Simulation summary

formula, space group, system, functional, result
Hf8N5, P-4m2, +2.4% uniaxial strain along [001], r2SCAN, volume 14 Å³/atom
AgCu2N, "P4/mmm, No. 123", -, PET-OMat-S (machine-learned potential), minimum optical phonon frequency ω_min at the Γ point (imaginary modes negative) 61.53 cm-1